Calculated properties

## Ge (germanium), sulfur-fluorine pair (S_Ge–F_i), in its lowest form at each charge
HSE results
remark: a charge isn't stable at this strain
change in charged-state formation energy at EF = VBM, q = -1, hydrostatic ΔV/V = +1.5%: -83 meV
ΔE_form (+1% strain, uniaxial stress ∥ [110], q = -1, EF at VBM, most stable orientation): -114 meV

## GaN (gallium nitride), calcium-fluorine pair (Ca_Ga–F_N), in its lowest form at each charge
HSE results
remark: a charge isn't stable at this strain; not checked against measurements
change in charged-state formation energy at EF = VBM, q = -1, hydrostatic ΔV/V = +1.5%: -271 meV

## wurtzite ZnO (P63mc), Sn on Zn's site next to a vacancy of Zn, in its lowest form at each charge
HSE results
remark: not checked against measurements
change in charged-state formation energy at EF = VBM, q = +1, hydrostatic ΔV/V = +1.5%: -158 meV
strain-induced shift in formation energy under -2% in-plane biaxial strain on (001), q = +1, EF = E_VBM: 379 meV
strain-induced shift in formation energy under +2% in-plane biaxial strain on (001), q = +1, EF = E_VBM: -451 meV
ΔE_form (-1% strain, uniaxial stress ∥ [100], q = +1, EF at VBM, most stable orientation): 70 meV
ΔE_form (+1% strain, uniaxial stress ∥ [100], q = +1, EF at VBM, most stable orientation): -48 meV

## ZnSe (zinc selenide), zinc-site vacancy, in its lowest form at each charge
HSE results
remark: a charge isn't stable at this strain; not checked against measurements
change in charged-state formation energy at EF = VBM, q = -1, hydrostatic ΔV/V = +1.5%: 47 meV
formation energy relative to the unstrained crystal at +2% biaxial strain in the (001) plane, most stable orientation, defect charge -1, Fermi energy at the valence band edge: -67 meV
ΔE_form (-1% strain, uniaxial stress ∥ [110], q = -1, EF at VBM, most stable orientation): -81 meV
ΔE_form (+1% strain, uniaxial stress ∥ [110], q = -1, EF at VBM, most stable orientation): -24 meV

## GaSb (gallium antimonide), zinc-vacancy pair (Zn_Ga–V_Sb), in its lowest form at each charge
HSE results
remark: not checked against measurements
change in charged-state formation energy at EF = VBM, q = +2, hydrostatic ΔV/V = +1.5%: -140 meV
formation energy relative to the unstrained crystal at +2% biaxial strain in the (001) plane, most stable orientation, defect charge +2, Fermi energy at the valence band edge: 33 meV
ΔE_form (+1% strain, uniaxial stress ∥ [110], q = +2, EF at VBM, most stable orientation): 2 meV